Calculated properties

- trigonal GeSi6C (P3m1), (0001) biaxial strain, ε = +1%: GFN1-xTB (tight binding) strain energy 2.354 meV/atom, average in-plane stress (σxx + σyy)/2 (tensile > 0) 1.957 GPa
- rhombohedral TlBiS2 (R3m): vdW-DF2 formation energy per atom -0.56 eV per atom
- Au2HgSiS3Te (Cm): MACE-MPA-0 (machine-learned potential) cell volume per atom 27.1 Å^3/atom
- La4Se3S (Pm-3m): LDA (remark: doubtful: the k-mesh, or the interpolation on it, may be too coarse) DOS within ~0.2 eV of EF 0.453 states/eV per atom